We ran HSE06-D3(BJ)//r2SCAN+rVV10 on the reaction [C5H7O2]* + Mo(PhEt)2 → [C5H7O2]Mo(PhEt)* + PhEt (Mo(PhEt)2 = bis(ethylbenzene)molybdenum) at a full inhibitor layer of acetylacetone (enol) (bound by Hacac + OH* → C5H7O2* + H2O; 3.6 per nm²), less one molecule per cell, on amorphous Al2O3 with 7.2 OH per nm² (1.11 nm² cell) (remark: not checked against measurements; one patch of a glass that a learned potential made; the slab has a lower form) and found that its ΔE, separated reactants → adsorbed products is 0.69 eV and its reaction energy between isolated reactants and isolated products is 1.30 eV.
When the reaction [C2H3O2]* + Ru(acac)2(CO)2 → [C2H3O2]Ru(acac)2(CO)* + CO (Ru(acac)2(CO)2 = bis(acetylacetonato)dicarbonylruthenium) at a full inhibitor layer of acetic acid (bound by AcOH + OH* → C2H3O2* + H2O; 3.4 per nm²), less one molecule per cell, on amorphous SiO2 film surface with an areal OH density of 4.1/nm² (1.45 nm² cell, gas at 10 Pa) is calculated with transition-state theory on rev-vdW-DF2//r2SCAN+rVV10 (remark: not checked against measurements; an unconfirmed saddle; one patch of a glass that a learned potential made; the separated products may be too high; the slab has a lower form; with estimated vibrations), the log₁₀ of the net reaction rate per surface site (s⁻¹) at 150 °C, side reactions ignored is -24.5, the log₁₀ of the net reaction rate per surface site (s⁻¹) at 250 °C, side reactions ignored is -20.5 and the log₁₀ of the net reaction rate per surface site (s⁻¹) at 350 °C, side reactions ignored is -17.8.
We ran PBE0-D3(BJ)/SMD//B3LYP-D4 with no outer waters on the reaction [Ru(H2O)6]³⁺ + CH4N2S ⇌ [Ru(CH4N2S)(H2O)5]³⁺ + H2O in aqueous solution (ligand, in any protonation state: thiourea) (remark: the same calculation in ωB97M-V/SMD missed its lab check; the method's mean absolute error on like measurements is 8.8 log units) and found that its log10 of the association constant at 25 °C is 11.8.
We ran scalar-relativistic LDA on a pair of neutral Br and Nb atoms in vacuum (lowest electronic state found, relative to the separate atoms) (remark: not checked against measurements) and found that its interaction energy at a separation of 0.7 Å is 682.0 eV, its interaction energy at a separation of 0.8 Å is 423.2 eV, its interaction energy at a separation of 0.9 Å is 271.9 eV, its interaction energy at a separation of 1 Å is 176.5 eV, its interaction energy at a separation of 1.1 Å is 115.2 eV and its interaction energy at a separation of 1.2 Å is 75.61 eV.
When the coincidence interface of Mo(110) with N-terminated wurtzite AlN(000-1) (matched at 6:5 surface cells, rotated by 19.5°, AlN strained by 1.4% and -0.6%) is calculated with DFT (r2SCAN) (remark: not checked against measurements; an idealized interface), the W_cl inside Mo (interfacial Mo layer stays attached) is 5.54 J/m2.
We ran LAK + Boltzmann transport with a constant relaxation time on La4B2CI5 in C2/m (r2SCAN structure, axes b < c < a) (remark: the same calculation in r2SCAN missed its lab check on Hall coefficients for a constant mean free path; without dispersion, so weakly bound layers or chains may lie too far apart; a component's sign depends on the scattering that is assumed; so anisotropic that a polycrystal's value can lie far from the mean; numerically unsure, as it hardly conducts in one direction) and found that its orientation-averaged normal Hall coefficient at 295 K (low field, negative for n-type conduction) is -374 ×10⁻¹⁰ m³/C.
We ran B2GP-PLYP-D3(BJ)//ωB97X-D3(BJ) on the gas-phase dissociation BrNO → NO + Br (remark: not checked against measurements) and found that its 0 K bond dissociation energy is 1.06 eV.
When a P_O center in corundum-type gallium(III) oxide is calculated with G0W0@r2SCAN + r2SCAN relaxation energies (remark: an unsure finite-size correction; a charge may not be stable; the host's gap may be too narrow; not converged with the cell's size; not checked against measurements), the (4+/5+) thermodynamic transition level above the valence band edge is 2.63 eV and the (3+/4+) thermodynamic transition level above the valence band edge is 2.69 eV.
We ran HISS on V_O near the a-Al2O3/a-InGaZn4O7 interface (4.1 Å into the amorphous Al2O3 from interface 1, at a site bonded to 3 Al) (remark: one site in one model; one charge is only metastable; not converged with the cell's size; the same calculation in HSE06 missed its lab check) and found that its trap energy E_T − E_V for the +1/0 transition, with respect to the a-InGaZn4O7 valence band is 3.53 eV.
When a pair of neutral Rb and Tl atoms in vacuum (lowest electronic state found, positive if the Tl end is positive) is calculated with scalar-relativistic r2SCAN, the dipole moment function μ(R) at R = 0.8 Å is -5.01 D, the dipole moment function μ(R) at R = 0.9 Å is -4.69 D, the dipole moment function μ(R) at R = 1 Å is -4.80 D, the dipole moment function μ(R) at R = 1.1 Å is -5.14 D, the dipole moment function μ(R) at R = 1.2 Å is -5.61 D and the dipole moment function μ(R) at R = 1.3 Å is -6.10 D.
We ran LAK on r2SCAN geometries on a Ga atom (bonded to 5 O at 1.89 to 2.03 Å) in a-In–Ga–Zn–O with cation ratio In:Ga:Zn = 1:2:1 (defect-free, quenched sample 2) (remark: such values missed their lab check; a learned potential made the glass) and found that its C_Q(⁷¹Ga) is -18.6 MHz.
When the hop of a single Pt impurity into an adjacent Al vacancy in aluminum in Fm-3m (2.83 Å jump with fractional vector 0, 0.5, 0.5) is calculated with RPBE (remark: not checked against measurements), the migration barrier is 0.83 eV.
When the aqueous cleavage of the B-N bond of B(OH)2-NHB(NH2)2 (a cluster model of boron nitride) by F⁻ (3 further explicit waters, etchant at 1 mol/L, associative path) is calculated with PBE0-D3(BJ)/SMD//B3LYP-D4 (remark: this method missed its lab check), the ΔG(separated reactants → adduct IM3) at 25 °C is 61.1 kJ mol⁻¹, the ΔG‡ of TS4 (B–N bond scission) measured from the separated reactants at 25 °C is 72.5 kJ mol⁻¹ and the Gibbs energy ΔG of the post-reactive complex relative to the reactants at infinite separation (25 °C) is 10.4 kJ mol⁻¹.
When an O atom (bonded to 3 Al at 1.76 to 1.95 Å; 2.6 Å from the defect's centre; 5.6 Å into the amorphous Al2O3 from the interface) at an O vacancy (charge 0; 4.5 Å into the amorphous Al2O3 from the interface) in a stack of Al2O3 on In0.5Ga0.5As(001) with cation termination is calculated with HSE06 ΔSCF (remark: atoms' shifts narrowly missed their lab check; one small model of the interface; the alloy is an ordered stand-in), the O 1s core-electron binding energy shift (ΔCEBE), zeroed at the interior average of the amorphous Al2O3 film without the defect is -0.95 eV.
When splitting of Si(CH3)2(OH)–OSi(OH)3 (a cluster mimicking low-k organosilica) at the Si–O bond by HF under aqueous conditions (3 further explicit waters, etchant at 1 mol/L, associative path) is calculated with ωB97M-V/C-PCM//B3LYP-D4 (remark: this method missed its lab check; the change with temperature is unreliable), the log10(k_Eyring/s⁻¹) per bond at 80 °C with 1 mol/L etchant is -2.6.
We ran scalar-relativistic Hartree-Fock on an isolated pair of neutral K and Mn atoms (lowest electronic state found, head-on collision, by centre-of-mass energy) (remark: not checked against measurements) and found that its internuclear separation at closest approach for E = 1 eV is 2.808 Å, its internuclear separation at closest approach for E = 3 eV is 2.256 Å, its internuclear separation at closest approach for E = 10 eV is 1.691 Å, its internuclear separation at closest approach for E = 30 eV is 1.293 Å, its internuclear separation at closest approach for E = 100 eV is 0.944 Å and its internuclear separation at closest approach for E = 300 eV is 0.702 Å.
When tetragonal (P42/nmc) ZrO2 with Al on 12.5% of the cation sites and F on 6.25% of the anion sites (stress-free, one quasi-random Zr28Al4O60F4 cell) is calculated with r2SCAN+rVV10 (remark: the tetragonal cell is distorted, and is tetragonal only on average), the mean Born effective charge on Al atoms is 3.32 e, the mean Born effective charge on Zr atoms is 5.29 e, the mean Born effective charge on O atoms is -2.59 e and the mean Born effective charge on F atoms is -1.49 e.
When a wurtzite Al0.67Sc0.33N(0001) capacitor with short-circuited Al(001) electrodes (8 cation planes thick, ordered alloy with zigzag chains of the rarer cation, fcc Al strained to fit the film, abrupt single-domain model, at the interface that the polarization points toward) is calculated with r2SCAN+rVV10 (remark: not checked against measurements; an electrode reconstructed), the distance between the film's outermost cation plane and the first electrode plane is 2.67 Å, the first-layer buckling of the electrode is 0.25 Å, the net Bader charge on the half of the electrode adjacent to the interface is -2.75 e/nm², the mean N Bader charge (outermost N sites of the film) is -2.23 e and the largest outward offset of the film's N from its terminal cation layer is -0.51 Å.
When gaseous CuO (name: copper monoxide) is calculated with ωB97M-V//ωB97X-D3(BJ) (remark: lacks the spin-orbit correction), the energy of the relaxed anion relative to the anion at the neutral geometry is -0.11 eV.
We ran HSE06 ΔSCF on r2SCAN geometries on H_i–V_Si in β-silicon nitride (charge -3, atom: N with 1 H at 1.03 Å and 2 Si at 1.68 Å, 1.0 Å from the defect) (remark: such values missed their lab check) and found that its N 1s BE shift referenced to the same crystallographic site in the pristine host is -1.81 eV and its N 1s binding energy minus its site-averaged value in the defect-free lattice is -2.11 eV.
When an O atom (bonded to 4 Zn at 1.93 to 2.03 Å) in amorphous indium zinc oxide with an atomic In:Zn ratio of 1:5 (defect-free, quenched sample 2) is calculated with DFT (r2SCAN) (remark: such values missed their lab check; a learned potential made the glass), the C_Q(¹⁷O) is -2.14 MHz and the quadrupolar asymmetry parameter η_Q is 0.41.
We ran harmonic transition-state theory on RPBE//rev-vdW-DF2 on dissociation of adsorbed SiH3Br into SiH2Br* and H* on Si-terminated C54 TiSi2(111) (remark: a pose with a barely broken bond is lower; the saddle is mainly another motion than the bond's breaking; the reactant is unbound in this method, so this means little) and found that its 200 °C forward rate constant, log10(k/s⁻¹) is 7.8, its 300 °C forward rate constant, log10(k/s⁻¹) is 8.3 and its 400 °C forward rate constant, log10(k/s⁻¹) is 8.7.
When the reaction Ir(cod)(Cp)* + O* → Ir(cyclo[CCHCHCHCH])(cod)* + OH* on Ir(111) (cod: 1,5-cyclooctadiene) is calculated with r2SCAN+rVV10//rev-vdW-DF2 (remark: the same calculation in rev-vdW-DF2 missed its lab check; a lower path, on which other bonds change too, may exist; only an estimate, as no saddle converged), the activation barrier from reactants adsorbed at infinite separation is 0.79 eV.
We ran detailed balance with unit sticking on rev-vdW-DF2 on Al(N(CH3)2)Br2 adsorbed on the aluminum-terminated (110) surface of γ-phase TiAl (remark: this method missed its lab check on binding energies) and found that its base-10 logarithm of the desorption rate constant in s⁻¹ at 200 °C is -7.6, its base-10 logarithm of the desorption rate constant in s⁻¹ at 300 °C is -3.1 and its base-10 logarithm of the desorption rate constant in s⁻¹ at 400 °C is 0.0.
We ran PBEsol on rescaled r2SCAN geometries on a free-standing 0.79 nm diameter [2-1-10] nanowire of VSi2 in P6222 (18 atoms per repeat, as V6Si12) (remark: partly reconstructed from the ideal cut; functionals differ widely on its moments) and found that its maximum magnetic moment per atomic site is 0.00 μ_B.
We ran rev-vdW-DF2 on the AlH(CH3)2 adsorbate on the Al/Rh-terminated RhAl(110) facet (remark: this method missed its lab check; a bond is so stretched that an adsorbate may be little more than its pieces) and found that its adsorption energy (negative values indicate binding) is -2.43 eV and its formation energy w.r.t. Al(s) + CH4(g) + H2(g) is -0.64 eV.
We ran PBEsol on HSE06 geometries on Si_i–Sn_Si in diamond cubic silicon (charge +1, spin 1/2, about Cs symmetry, nucleus: Si with 4 Si at 2.35 to 2.44 Å and 1 Sn at 2.68 Å, 2.43 Å from the atom with the most spin, mean of 2 alike) (remark: this charge is never the stable one; the isotropic part lacks core polarization) and found that its isotropic HFCC of ²⁹Si is -30.3 MHz and its anisotropic ²⁹Si hyperfine constant b (A∥ = a + 2b) is -2.46 MHz.
When Be-substituted rocksalt MgO (4 Be_Mg per 16-f.u. cell) (one quasi-random cell, (001) film clamped to the lattice of TiN, space group P1, pseudocubic axes a ≤ b, single domain at 0 K and fixed strain) is calculated with DFT-PBEsol (remark: the same calculation in r2SCAN+rVV10 missed its lab check; r2SCAN+rVV10 misses the rise in permittivity seen in real (Be,Mg)O films), the average static permittivity ⟨ε_s⟩ is 10.3, the out-of-plane static dielectric constant is 10.0, the static dielectric constant ε_0 in the a direction is 10.2, the static relative permittivity along the b axis is 10.7 and the static relative permittivity along the c axis is 10.1.
We ran HSE06 (partly with r2SCAN force constants) + T-matrix and Boltzmann transport on an O_i center in wurtzite gallium(III) nitride (neutral, 1e20 defects/cm³, averaged over directions) (remark: the same calculation in r2SCAN missed its lab check) and found that its lattice thermal conductivity κ_L at 300 K for a boundary mean free path of 20 nm is 17.1 W/mK, its lattice thermal conductivity κ_L at 300 K for a boundary mean free path of 100 nm is 36.7 W/mK and its lattice thermal conductivity κ_L at 300 K for a boundary mean free path of 1000 nm is 59.8 W/mK.
We ran ωB97X-D3(BJ) on the complexed product pair [HF···Si(NH2)(OSiH3)3] from the reaction of NH3 with SiF(OSiH3)3 in the gas phase (singlet; second reactant: a molecular model of a fluoride; surface modeled: silica) and found that its d(Si–N) for the bond formed by the reaction is 1.74 Å and its Mayer bond index of the Si-N bond that the reaction creates is 1.14.
When a surface Ti atom (bonded to 4 O, and to 2 F of the adsorbate; 1.6 Å below the adsorbate-free surface's top heavy atom; one of 2 alike) beside reacted MoF6 (split into F5MoO (with O from the slab, on Ti) and F (on Ti)) on hydroxylated anatase TiO2(001), with 4.7 terminal OH per nm² (coverage 0.78 per nm²) is calculated with r2SCAN+rVV10 (remark: the real surface's full reconstruction is left out; other products may be lower), the smallest bond length d(Ti–O) is 1.76 Å, the longest Ti–O bond length is 2.01 Å, the length of the shortest titanium–fluorine bond to the adsorbate is 1.92 Å and the maximum bond length r_max(Ti–F_ads) is 2.01 Å.
When a 5-atom Ag cluster on TiN(111), with a full layer of F in the places of the next N (lowest flat-lying form) is calculated with r2SCAN+rVV10 (remark: an idealized termination), the min. d(Ag–Ag), intracluster is 2.66 Å, the d_min(F_surf) is 2.85 Å, the sum of the Bader charges of the cluster atoms is 0.31 e, the cluster net spin magnetic moment from Hirshfeld analysis is 0.7 μ_B and the adhesion energy relative to the free cluster frozen in its supported geometry (positive = bound) is 0.84 eV.